DFT results

compound  symmetry  case  theory  result
Ga4Al12SiAs15  I-43m  -  r2SCAN  density ρ 3.99 g cm⁻³; energy relative to competing phases 32 meV per atom; cohesive energy 3.72 eV/atom; DOS(EF) 0.18 per eV per atom
K2TlIn9Ga6O24  C2/m  -  r2SCAN  density ρ 6.72 g cm⁻³; energy relative to competing phases 25 meV per atom; cohesive energy 4.51 eV/atom
T2-MgAl2C2  P-3m1  -  r2SCAN  density ρ 2.99 g cm⁻³; energy relative to competing phases -38 meV per atom; cohesive energy 5.02 eV/atom
AuP5O13  Cc  -  r2SCAN+rVV10  density ρ 3.82 g cm⁻³; cohesive energy 5.06 eV/atom
Li2SnGeS4  Cm  -  r2SCAN  density ρ 3.19 g cm⁻³; energy relative to competing phases 16 meV per atom; cohesive energy 3.64 eV/atom
AuAl7W12O48  P1  -  r2SCAN  density ρ 5.34 g cm⁻³; energy relative to competing phases 42 meV per atom; cohesive energy 6.28 eV/atom
CsNa2Hf6N9  C2/m  -  r2SCAN  density ρ 9.15 g cm⁻³; energy relative to competing phases 66 meV per atom; cohesive energy 6.21 eV/atom
Sr6Cd2As2S5  R-3m  -  r2SCAN+rVV10  density ρ 4.40 g cm⁻³; energy relative to competing phases 10 meV per atom; cohesive energy 4.30 eV/atom
TaNiPt  Pmmn  -  r2SCAN  density ρ 16.63 g cm⁻³; energy relative to competing phases 67 meV per atom; cohesive energy 6.62 eV/atom; DOS(EF) 0.55 per eV per atom
Lu6Y6Ni2CuGa3Ge6  P21/m  -  PBEsol  density ρ 7.86 g cm⁻³; energy relative to competing phases 70 meV per atom; DOS(EF) 0.82 per eV per atom
Mo9Tc11Zn3Si37  P4mm  no spin  r2SCAN  density ρ 6.71 g cm⁻³; cohesive energy 5.40 eV/atom; DOS(EF) 0.222 per eV per atom
Sc2O2Te  I4/mmm  -  r2SCAN+rVV10  density ρ 5.16 g cm⁻³; energy relative to competing phases 33 meV per atom; cohesive energy 6.37 eV/atom